DFT results

ZrPtSi2 (Pmma, orthorhombic), at the lattice parameters of TiPtSi2
functional: DFT-LDA
mean nearest-neighbor separation: 2.566 Å
Zr-site bond length averaged over the 12 nearest neighbours: 2.707 Å

MgZn3O4 (Pmm2, orthorhombic), P = 10 GPa
functional: GGA-PBEsol
V/N: 11.1 Å3/atom